DFT results

When C4H14Cl2N2OV [#15] is calculated with r2SCAN+rVV10 shifted to the HSE06 gap, the n(0) is 1.63, the high-frequency dielectric constant is 2.65, the refractive index at 589 nm is 1.64, the Δn(λ → ∞) is 0.069, the birefringence at 589 nm is 0.072 and the Abbe number is 52.
When Ti3SBr7 [#156] is calculated with r2SCAN+U+rVV10 shifted to the HSE06 gap, the n(0) is 2.19, the high-frequency dielectric constant is 4.81, the refractive index at 589 nm is 2.38, the Δn(λ → ∞) is 0.148, the birefringence at 589 nm is 0.275 and the direct absorption onset at α = 1 μm⁻¹ is 2.26 eV.
When Rb2HoBiS4 [P2/m] is calculated with r2SCAN+rVV10 shifted to the HSE06 gap, the n(0) is 2.43, the high-frequency dielectric constant is 5.88, the refractive index at 589 nm is 2.60, the Δn(λ → ∞) is 0.184, the birefringence at 589 nm is 0.246 and the Abbe number is 10.
When Li3TmBi2Se6 [C2/m] is calculated with r2SCAN shifted to the HSE06 gap, the n(0) is 3.03, the high-frequency dielectric constant is 9.18, the refractive index at 589 nm is 3.47, the Δn(λ → ∞) is 0.164, the birefringence at 589 nm is 0.271 and the direct absorption onset at α = 1 μm⁻¹ is 2.72 eV.
When Rb2GeCl6 [#225] is calculated with r2SCAN+rVV10 shifted to the HSE06 gap, the n(0) is 1.76, the high-frequency dielectric constant is 3.11, the refractive index at 589 nm is 1.80, the Abbe number is 32, the direct absorption onset at α = 1 μm⁻¹ is 3.82 eV and the computed onset–gap separation (E_onset − E_gap) is 0.56 eV.
We ran r2SCAN+rVV10 shifted to the HSE06 gap on WTeSe [#164] and found that its n(0) is 3.69, its high-frequency dielectric constant is 13.6, its refractive index at 589 nm is 4.34, its Δn(λ → ∞) is 0.744, its birefringence at 589 nm is 1.105 and its direct absorption onset at α = 1 μm⁻¹ is 1.54 eV.
We ran r2SCAN shifted to the HSE06 gap with spin–orbit coupling on SrI2 [Pbca] and found that its n(0) is 1.97, its high-frequency dielectric constant is 3.86, its refractive index at 589 nm is 2.02, its Δn(λ → ∞) is 0.013, its birefringence at 589 nm is 0.014 and its Abbe number is 23. Measurements on SrI2 (Pbca) find a refractive index of 2.05 (at 435 nm, Eu-doped).
When Ni2BiSmO6 [#146] is calculated with r2SCAN+U shifted to the HSE06 gap, the n(0) is 2.27, the high-frequency dielectric constant is 5.14, the refractive index at 589 nm is 2.45, the Δn(λ → ∞) is 0.124, the birefringence at 589 nm is 0.175 and the direct absorption onset at α = 1 μm⁻¹ is 2.37 eV.
When CoBe2BaF8 [#12] is calculated with r2SCAN+U shifted to the HSE06 gap, the n(0) is 1.43, the high-frequency dielectric constant is 2.04, the refractive index at 589 nm is 1.43, the Δn(λ → ∞) is 0.014, the birefringence at 589 nm is 0.015 and the Abbe number is 100.
When LiMgN2H18B3 [#176] is calculated with r2SCAN shifted to the HSE06 gap, the n(0) is 1.55, the high-frequency dielectric constant is 2.40, the refractive index at 589 nm is 1.57, the Δn(λ → ∞) is 0.021, the birefringence at 589 nm is 0.022 and the Abbe number is 53.
When TiAcRbS4 [#11] is calculated with r2SCAN+rVV10 shifted to the HSE06 gap, the n(0) is 2.21, the high-frequency dielectric constant is 4.90, the refractive index at 589 nm is 2.34, the Δn(λ → ∞) is 0.115, the birefringence at 589 nm is 0.143 and the Abbe number is 13.
When bismuth(III) sulfate (Bi2(SO4)3) [#15] is calculated with r2SCAN shifted to the HSE06 gap with spin–orbit coupling, the n(0) is 1.82, the high-frequency dielectric constant is 3.33, the refractive index at 589 nm is 1.86, the Δn(λ → ∞) is 0.054, the birefringence at 589 nm is 0.058 and the Abbe number is 31.
We ran r2SCAN+U+rVV10 shifted to the HSE06 gap on Fe2TlBr8 [#12] and found that its n(0) is 2.38, its high-frequency dielectric constant is 5.65, its refractive index at 589 nm is 2.16, its Δn(λ → ∞) is 0.448, its birefringence at 589 nm is 0.398 and its direct absorption onset at α = 1 μm⁻¹ is 0.89 eV.
We ran r2SCAN shifted to the HSE06 gap on PdBiTeO6 [#163] and found that its n(0) is 2.48, its high-frequency dielectric constant is 6.14, its refractive index at 589 nm is 2.35, its Δn(λ → ∞) is 0.228, its birefringence at 589 nm is 0.101 and its direct absorption onset at α = 1 μm⁻¹ is 1.92 eV.
We ran r2SCAN+U+rVV10 shifted to the HSE06 gap on Fe2AgBr8 [#12] and found that its n(0) is 2.55, its high-frequency dielectric constant is 6.53, its refractive index at 589 nm is 1.86, its Δn(λ → ∞) is 0.614, its birefringence at 589 nm is 0.366 and its direct absorption onset at α = 1 μm⁻¹ is 0.90 eV.
We ran r2SCAN+U shifted to the HSE06 gap on FeIn(BO3)2 [R-3] and found that its n(0) is 1.90, its high-frequency dielectric constant is 3.63, its refractive index at 589 nm is 1.95, its Δn(λ → ∞) is 0.088, its birefringence at 589 nm is 0.096 and its Abbe number is 25.